formula, space group, case, method, remark, result
monoclinic zirconium oxide, "P2₁/c, monoclinic", "interstitial N atom, net spin 1 μB at charge +2 and 0 μB at charge +1", DFT (r2SCAN), the host also self-traps holes; such energies were too low in their lab check, vertical photoionisation energy for hole release from charge state +2 3.25 eV
hafnium dioxide (HfO₂), "Pca2₁, orthorhombic", "Zr at the Hf position, net spin 0 μB at charge 0 and 1 μB at charge -1", DD-r²SCAN, such values missed their lab check, "vertical photoionization energy for electron emission from charge state -1 1.78 eV; E_em for hole capture at q = -1 (vertical, if radiative) 5.09 eV"